Calculated properties

According to r²SCAN, TaZr₃C₄(1 0 1) (C2/m, monoclinic) has a WF of 3.6 eV.

At the r²SCAN+rVV10 level, Ba4Pu2HfO10 (P21/c) shows a ρ of 8.07 g/cm³, a ΔE vs. competing phases of 21 meV/atom and a cohesion energy of 6.44 eV atom⁻¹.

According to r²SCAN, IrBaGe (P4/nmm, tetragonal) (elements: metals) has a formation energy of the most stable exchange antisite pair of 3.72 eV.

At the r²SCAN level, a dilute Cu solute in VTi₂C₃ (P-3m1, trigonal) shows a ΔH_sol(Cu) of 2.65 eV, a Cu dissolution enthalpy under solute-saturated conditions of 2.65 eV, a Cu impurity relaxation volume Ω_rel of 9.4 Å³ and an enthalpy of solution at saturation relative to that from the pure element of 0.00 eV.

According to r²SCAN, Be₃ZnO₄ (I-42m, tetragonal) has a B0 of 202 GPa.

According to r²SCAN, Al2Hf4N3 (P-3m1) has a ρ of 10.49 g/cm³, a cohesion energy of 6.53 eV atom⁻¹ and an electronic density of states at the Fermi level N(EF) of 0.342 per eV per atom.

At the r²SCAN+rVV10 level, Cd₃GeTe₄(1 1 0) (I-42m, tetragonal) shows a surface energy of 0.3 J m⁻².

According to r²SCAN, pyrite-type GeN2 (Pa-3) has a ρ of 6.53 g/cm³, a ΔE vs. competing phases of 325 meV/atom and a cohesion energy of 4.29 eV atom⁻¹.